Computed values

- Rb2K2CdBi2 in R-3m: DFT-HSE06 computed smallest direct gap 0.949 eV
- Sr3PbS4 in P4/mmm: GW (G₀W₀@r2SCAN) computed smallest direct gap 2.283 eV